DFT results

[PET-OMAD-S+D3(BJ) (machine-learned potential)] monoclinic Mg3ZnCd4S8 [#6]: volume = 22.5 Å^3/atom
[PET-OMat-S+D3(BJ) (machine-learned potential)] trigonal Ga6PAs5 [#156], In substitutional on Ga (site 1 of 6), substitution level 1/18: substitutional energy = 0.25 eV
[r²SCAN] PbSi2Ge3 [P3m1], As substituting for Ge (next to 1 Pb and 3 Si), under +0.75% of biaxial strain in the (0001) plane ({111} on the underlying cubic axes), 1 in 12: DOS near EF (about ±0.4 eV) = 0.212 states/eV per atom
[vdW-DF-cx] WMoTe4, sheet: IP = 4.94 eV
[GGA-PBE] monoclinic InAl4GaN6 [#6]: volume = 11.6 Å^3/atom
[PBE+D3(BJ)] 1T-VTe2 [P-3m1], sheet, 4 layers: DOS near EF (about ±0.2 eV) = 0.659 states/eV per atom, DOS spin polarization near EF = -2.80 %, highest spin magnetic moment among all atomic sites = 0.689 μ_B
[HSE03] In3Al2As5 [R3m], (11-20) surface, 6.3 Å film: computed energy band gap = 0.88 eV
[rVV10] AuTe2I [Pmma]: computed energy band gap = 0.00 eV
[PET-OMAD-S (machine-learned potential)] Hf3Ta3BC5 [Cm]: formation enthalpy = -0.85 eV per atom
[PBE+D3] wurtzite zinc(II) oxide, neutral vacant Zn site, supercell of 36 atoms, under zinc-rich conditions: E_form = 6.03 eV
[LDA] covellite cupric sulfide, Sb substitutional on Cu (3-fold site), dopant: Sb, 5.56% (remark: doubtful: the cell's symmetry or starting geometry may have kept it from a lower structure): DOS near EF (about ±0.4 eV) = 0.289 states/eV per atom
[HSE06@PBE] trigonal rubidium hexafluorostannate(IV) (Rb2SnF6) [#164], (10-10) surface, 21.4 Å slab: IP = 9.28 eV